Crystal, Space group, Case, Method, Remark, Magnetic moment [μB/atom], observed
cesium lutetium manganese oxide CsLuMn2O6, P-6m2, pressure: 6 GPa, SCAN, -, 0.60, -
BiRuFe2O6, R3, +1.8% shear strain between [0001] and [1-100], GGA-PBE, -, 0.10, -
lanthanum nickel titanium oxide La2NiTiO6, Fm-3m, -, LDA, -, 0.20, -
Fe5NiO8, R-3m, +1.5% biaxial strain in the (10-10) plane, GGA-PBE, not the ground state; doubtful, 0.71, -
Mn-Ga compound Mn3Ga, Pm-3n, -, r²SCAN, not the ground state; doubtful, 1.03, "Mn3Ga (D022, I4/mmm): saturation moment per atom = 0.26 μB"
Ru-Fe-Pd compound RuFe2Pd, P4/mmm, pressure: 8 GPa, GGA-PBE, doubtful, 0.00, -
MnBi, P63/mmc, -, r²SCAN, -, 1.98, saturation moment per atom = 1.98 μB (0 K)
cobalt magnesium germanide Co4MgGe, P-6m2, -, GGA-PBE, doubtful, 0.65, -
gadolinium titanium aluminum oxide Gd2TiAlO6, P4/mmm, -, GGA-PBEsol, -, 1.30, -
CrZrCN, R3m, -1% biaxial strain in the (0001) plane, GGA-PBEsol, not the ground state, 0.52, -
V-Ag compound VAg3, Pm-3m, -, LDA, -, 0.84, -
Fe-Co-Ni compound Fe3Co2Ni7, Pmmm, -, GGA-PBEsol, -, 1.34, -
Nb2RuIrO8, Cmmm, -, GGA-PBE, -, 0.08, -
Rb4FeSbCl12, P4/mmm, "-3% biaxial strain in the (001) plane, other dimensions held", LDA, -, 0.27, -
neodymium gallium oxide NdGaO3, Pm-3m, -, revPBE, -, 0.61, -
gadolinium ruthenium antimonide GdRu4Sb12, Im-3, -, PBE+U, -, 0.41, -